Q: What does rVV10 give for Pt₂SSe₃ in P-3m1, No. 164?
A: The lowest optical phonon at the zone centre (negative if imaginary) is 92.79 cm⁻¹.

Q: What does HSE give for BaAgZn2Ga in Imm2 (at 2 GPa)?
A: The lowest optical phonon at the zone centre (negative if imaginary) is 38.98 cm⁻¹.